First-principles data

| Crystal | Symmetry | Case | Theory | Remark | Result |
|---|---|---|---|---|---|
| 4H-carborundum | P6_3mc | titanium in an interstitial position, global-minimum configuration found for each charge state | HSE06 hybrid DFT | not checked against measurements | (2+/+) defect level above the top of the valence band 1.85 eV; pressure coefficient of the energy separation from the VBM up to the (+2/+1) level 0 meV/GPa; d[E_C − ε(+2/+1)]/dP 3 meV/GPa |
| ordered Hf0.5Zr0.5O2 | P-1 | sodium in an interstitial position, atomically ordered alloy | DD-RSH-CAM | a lower state may be missing; the carriers may be the host's own; this method missed its lab check | (+/0) defect level above the top of the valence band 5.80 eV; (+/0) defect level below the bottom of the conduction band 0.72 eV |
| boron nitride | F-43m | hydrogen replacing nitrogen | HSE06 hybrid DFT | the host's gap may be too narrow | (2+/+) defect level above the top of the valence band 3.13 eV; (2+/+) defect level below the bottom of the conduction band 2.66 eV; (+/0) defect level above the top of the valence band 3.41 eV; (+/0) defect level below the bottom of the conduction band 2.38 eV; (0/2-) defect level above the top of the valence band 3.96 eV; (0/2-) defect level below the bottom of the conduction band 1.83 eV |
| Sn_Se in free-standing monolayer 1T-PtSe2 | - | - | r2SCAN+rVV10 | such values missed their lab check | (+/0) defect level above the top of the valence band 0.19 eV; (+/0) defect level below the bottom of the conduction band 1.38 eV; Fermi-level position of the +1/0 charge-state transition, with the vacuum level as zero -5.76 eV; (0/-) defect level above the top of the valence band 1.04 eV; (0/-) defect level below the bottom of the conduction band 0.53 eV; Fermi-level position of the 0/-1 charge-state transition, with the vacuum level as zero -4.91 eV |
| A-lanthanum(III) oxide | - | silicon in an interstitial position | DD-RSH-CAM | r2SCAN misplaces the host's 4f levels; a lower state may be missing; the host's gap may be too wide; this method missed its lab check | (4+/2+) defect level above the top of the valence band 4.34 eV; (4+/2+) defect level below the bottom of the conduction band 1.94 eV; (2+/0) defect level above the top of the valence band 4.95 eV; (2+/0) defect level below the bottom of the conduction band 1.33 eV |
| β-Ga2O3 | C2/m | interstitial H next to interstitial O, in its lowest form at each charge | HSE06 hybrid DFT | the pair may not be bound; not checked against measurements | (2+/+) defect level above the top of the valence band 0.89 eV; pressure coefficient of the energy separation from the VBM up to the (+2/+1) level -9 meV/GPa; d[E_C − ε(+2/+1)]/dP 55 meV/GPa |
| InGaZnO4 | P2/m | W on In's site next to a vacancy of Zn, with its cations ordered, in its lowest form at each charge | DD-r2SCAN | not checked against measurements | (2+/+) defect level above the top of the valence band 1.03 eV; pressure coefficient of the energy separation from the VBM up to the (+2/+1) level -24 meV/GPa; d[E_C − ε(+2/+1)]/dP 47 meV/GPa |
| wurtzite AlN | P63mc | interstitial N next to interstitial N, in its lowest form at each charge | HSE06 hybrid DFT | not checked against measurements | (2+/+) defect level above the top of the valence band 2.10 eV; pressure coefficient of the energy separation from the VBM up to the (+2/+1) level -1 meV/GPa; d[E_C − ε(+2/+1)]/dP 44 meV/GPa |
| an adatom of Ag on free-standing monolayer 1T-SnS2 | - | - | HSE06 hybrid DFT | such values missed their lab check | (0/-) defect level above the top of the valence band 2.56 eV; (0/-) defect level below the bottom of the conduction band -0.04 eV; Fermi-level position of the 0/-1 charge-state transition, with the vacuum level as zero -4.88 eV |
| ferroelectric orthorhombic zirconium oxide | - | carbon replacing oxygen, lattice site of multiplicity 4 and Wyckoff letter a, bonded to 3 Zr and 1 O, bond lengths averaging 2.23 Å | G₀W₀@r2SCAN + r2SCAN relaxation energies | the host's gap may be too narrow; not converged with the cell's size; not checked against measurements | (4+/3+) defect level above the top of the valence band 2.45 eV; (+/-) defect level above the top of the valence band 3.10 eV; (-/2-) defect level above the top of the valence band 3.24 eV |
| rutile germanium oxide | P4_2/mnm | yttrium replacing germanium, global-minimum configuration found for each charge state | HSEsol | not checked against measurements | (0/-) defect level above the top of the valence band 0.25 eV; pressure coefficient of the energy separation from the VBM up to the (0/-1) level 1 meV/GPa; d[E_C − ε(0/-1)]/dP 51 meV/GPa |
| quartz (silicon(IV) oxide) | P3_221 | selenium replacing oxygen, N↑ − N↓ equivalent to 1 μB at q = +1 and 0 μB at q = 0 | HISS | this method missed its lab check | (+/0) defect level above the top of the valence band 2.77 eV; (+/0) defect level below the bottom of the conduction band 6.21 eV |
| zinc-blende GeSi | F-43m | In on Ge's site | DD-RSH-CAM | may be too deep; this method missed its lab check | (0/-) defect level above the top of the valence band 0.24 eV; (0/-) defect level below the bottom of the conduction band 0.77 eV |
| 2H-tungsten(IV) sulfide | - | gadolinium replacing tungsten | DD-RSH-CAM + a hydrogenic model with r2SCAN's band mass | the carriers may be the host's own; not converged with the cell's size; this method missed its lab check; 4f levels left out | (0/-) defect level above the top of the valence band 0.09 eV; (0/-) defect level below the bottom of the conduction band 1.53 eV |
| alpha-Al2O3 | R-3c | Sn on Al's site | G₀W₀@r2SCAN + r2SCAN relaxation energies | the host's gap may be too narrow; not converged with the cell's size; not checked against measurements | (+/-) defect level above the top of the valence band 6.53 eV |
| ordered Ge0.25Si0.75 | P-4m2 | titanium in an interstitial position, atomically ordered alloy | r2SCAN with HSE06 band edges | not converged with the cell's size; a lower state may be missing; less sure for a partly filled d or f shell; this method missed its lab check | (+/0) defect level above the top of the valence band 0.86 eV; (+/0) defect level below the bottom of the conduction band 0.06 eV |
| substitutional C on the O site in freestanding BiOCl monolayer | - | - | dielectric-dependent range-separated hybrid r2SCAN | such values missed their lab check | (2+/2-) defect level above the top of the valence band 2.71 eV; (2+/2-) defect level below the bottom of the conduction band 2.22 eV; Fermi-level position of the +2/-2 charge-state transition, with the vacuum level as zero -6.10 eV |
| alpha-TeO2 | P41212 | interstitial C | r2SCAN with HSE06 band edges | a lower state may be missing; the host's gap may be too narrow; the carriers probably lie mostly on the host's atoms | (4+/2+) defect level above the top of the valence band 1.99 eV; (4+/2+) defect level below the bottom of the conduction band 2.17 eV; (2+/0) defect level above the top of the valence band 2.65 eV; (2+/0) defect level below the bottom of the conduction band 1.52 eV |
| beta-Si3N4 | P63/m | interstitial O, net spin 1 μB at charge +1 and 0 μB at charge 0, in a metastable form at charge 0 | DD-r2SCAN | - | (+/0) defect level above the top of the valence band 1.33 eV; (+/0) defect level below the bottom of the conduction band 5.62 eV |
| rhombohedral LaAlO3 | R-3c | Mg on Al's site, in its lowest form at each charge | HSEsol | not checked against measurements | (0/-) defect level above the top of the valence band 0.25 eV |
| cubic Sc2O3 | Ia-3 | vacancy of O next to a vacancy of Sc, in its lowest form at each charge | DD-r2SCAN | its two charges lie on unlike sites or axes; not checked against measurements | (-/2-) defect level above the top of the valence band 5.14 eV; pressure coefficient of the energy separation from the VBM up to the (-1/-2) level 9 meV/GPa; d[E_C − ε(-1/-2)]/dP 0 meV/GPa |
| substitutional Cl on the Se site in freestanding 2H-WSe2 monolayer | - | - | r2SCAN+rVV10 | such values missed their lab check | (+/0) defect level above the top of the valence band 1.16 eV; (+/0) defect level below the bottom of the conduction band 0.54 eV; Fermi-level position of the +1/0 charge-state transition, with the vacuum level as zero -4.18 eV; (0/-) defect level above the top of the valence band 1.76 eV; (0/-) defect level below the bottom of the conduction band -0.06 eV; Fermi-level position of the 0/-1 charge-state transition, with the vacuum level as zero -3.58 eV |
| wurtzite BeO | P63mc | Si on Be's site | G₀W₀@r2SCAN + r2SCAN relaxation energies | not converged with the cell's size; an unsure finite-size correction; a charge may not be stable; the host's gap may be too narrow; not checked against measurements | (3-/4-) defect level above the top of the valence band 9.40 eV |
| bixbyite In2O3 | Ia-3 | Na on In's site, on the 24d site with 6 O neighbours at a mean 2.19 Å | DD-RSH-CAM | a charge may not be stable; the host's gap may be too wide | (2+/+) defect level above the top of the valence band 1.23 eV; (2+/+) defect level below the bottom of the conduction band 2.45 eV |
| rhombohedral dibismuth tritelluride | R-3m | chlorine in an interstitial position | HSE06 hybrid DFT | a lower state may be missing; spin-orbit coupling matters here, and is left out; this method missed its lab check | (+/-) defect level above the top of the valence band 0.38 eV; (+/-) defect level below the bottom of the conduction band 0.45 eV |
| carbon | Fd-3m | hydrogen in an interstitial position neighboring arsenic at a substitutional site, global-minimum configuration found for each charge state | DD-r2SCAN | the pair may not be bound | (+/0) defect level above the top of the valence band 2.71 eV; pressure coefficient of the energy separation from the VBM up to the (+1/0) level -11 meV/GPa; d[E_C − ε(+1/0)]/dP 17 meV/GPa |
| Pt adatom on freestanding monolayer 1T-HfS2 | - | - | HSE06 hybrid DFT | depends on the cell's size; such values missed their lab check | (0/-) defect level above the top of the valence band 2.28 eV; (0/-) defect level below the bottom of the conduction band -0.10 eV; Fermi-level position of the 0/-1 charge-state transition, with the vacuum level as zero -4.78 eV; (-/2-) defect level above the top of the valence band 2.70 eV; (-/2-) defect level below the bottom of the conduction band -0.51 eV; Fermi-level position of the -1/-2 charge-state transition, with the vacuum level as zero -4.36 eV |
| Aurivillius-phase strontium bismuth tantalum oxide | Cmc2_1 | zinc replacing tantalum | r2SCAN with HSE06 band edges | a charge may not be stable; the host's gap is unsure; the carriers probably lie mostly on the host's atoms | (2+/+) defect level above the top of the valence band 0.83 eV; (2+/+) defect level below the bottom of the conduction band 2.94 eV; (+/0) defect level above the top of the valence band 0.91 eV; (+/0) defect level below the bottom of the conduction band 2.86 eV |
| rutile titanium(IV) oxide | P4_2/mnm | iridium replacing titanium | DD-RSH-CAM | spin-orbit coupling matters here, and is left out; less sure for a partly filled d or f shell | (0/-) defect level above the top of the valence band 2.19 eV; (0/-) defect level below the bottom of the conduction band 1.89 eV |
| CuAu-ordered Ga0.5Al0.5As | - | silicon replacing aluminum, atomically ordered alloy | DD-RSH-CAM + a hydrogenic model with r2SCAN's band mass | not converged with the cell's size; this method missed its lab check | (+/0) defect level above the top of the valence band 2.02 eV; (+/0) defect level below the bottom of the conduction band 0.02 eV |
| ordered In0.75Al0.25As | P-43m | germanium replacing arsenic, atomically ordered alloy | G₀W₀@r2SCAN + r2SCAN+rVV10 relaxation energies | not converged with the cell's size; spin-orbit coupling matters here, and is left out; not checked against measurements | (0/-) defect level above the top of the valence band 0.16 eV |
| Ga adatom on free-standing monolayer GaTe | - | - | dielectric-dependent range-separated hybrid r2SCAN | depends on the cell's size; such values missed their lab check | (0/-) defect level above the top of the valence band 2.67 eV; (0/-) defect level below the bottom of the conduction band 0.16 eV; Fermi-level position of the 0/-1 charge-state transition, with the vacuum level as zero -3.42 eV |